Simulation summary

HfMn6Ge6 (space group P6/mmm), dilute P solute
functional: r2SCAN meta-GGA
remark: it replaces Ge
heat of solution at saturation: 0.66 eV
change of volume: -3.6 Å³ per solute atom

Be1 Cd3 Se4 (space group P$\bar{4}$3m), (210)-oriented surface, outermost layer Se, subsurface 2 Cd and, on the other side, outermost layer Se, subsurface CdBe
functional: r²SCAN+rVV10
mean surface energy: 0.72 J/m²
filled surface states above valence top: 0.98 eV
mean tensile surface stress averaged over directions: 0.2 N/m

Ge1 I2 La2 (space group R$\bar{3}$m), tellurium-on-iodine substitution, in the growth that favours it most
functional: r²SCAN+rVV10 with HSE06 band edges
formation energy with Fermi level at valence band top (charge 0): 1.66 eV
formation energy with Fermi level at valence band top (charge -1): 1.71 eV

Ba3 Bi2 O16 P4 (space group C2/c), lead-on-bismuth substitution, in the growth that favours it most
functional: r²SCAN with HSE06 band edges
formation energy with Fermi level at valence band top (charge +1): 0.13 eV
formation energy with Fermi level at valence band top (charge -1): 2.35 eV